First-principles data

* anatase TiO$_2$ (space group I4$_1$/amd, tetragonal): PBE lattice constant a 3.803 Å, lattice constant c 9.713 Å, density 3.777 g/cm³, mean distance to the nearest neighbour 1.948 Å, shortest distance from O to its first shell of neighbours 1.948 Å, longest distance from O to its first shell of neighbours 2.005 Å [observed: a = 3.785, c = 9.514 Å (anatase), density 3.84 g/cm³ (anatase)]
* Ge$_3$S$_2$Se (space group Immm, orthorhombic): optB88-vdW volume 22.0 Å³ per atom
* TiCaO$_2$Se (space group P4/mmm, tetragonal): LDA calculated smallest direct gap 0.978 eV
* Hf2TiMoC4 (space group C2/m), -0.5% uniaxial strain along [010]: WC density of states within about 0.2 eV of the Fermi level 0.351 states/eV per atom
* Mn$_2$Ca$_3$O$_8$ (space group R-3m, rhombohedral): PBEsol+U hole mass (harmonic mean over directions) 1.845 m_e, largest spin moment on one atom 1.863 μB
* AuSr$_2$P (space group Cmcm, orthorhombic): r2SCAN energy of formation -0.97 eV per atom
* Ba$_2$S$_3$ (space group I4$_1$md, tetragonal), uniaxially strained by +4.5% along [001], zero transverse strain: HSE06@PBE calculated smallest direct gap 2.605 eV
* FeB-type TiSi, pressurized to 6 GPa: LDA (VWN) calculated band gap 0.00 eV [observed: TiSi (Pnma) at ambient pressure: band gap 0 eV (metallic, no gap)]
* AlGaN$_2$ (space group C2, monoclinic): RPBE hole mass (harmonic mean over directions) 0.475 m_e
* W3MoS2Se6 (space group Pm), -1.5% uniaxial strain along [010]: PBE+D3(BJ) lattice constant a 5.637 Å, lattice constant b 3.200 Å, lattice constant c 12.68 Å, density 8.604 g/cm³, mean distance to the nearest neighbour 2.465 Å, shortest distance from W to its first shell of neighbours 2.400 Å
* AlFeLa$_2$O$_6$ (space group R-3, rhombohedral), -1.6% (0001) biaxial strain: PBE net moment 0.50 μB per atom
* lonsdaleite Ge: PBEsol lowest optical phonon at the zone centre (negative if imaginary) 45.18 cm⁻¹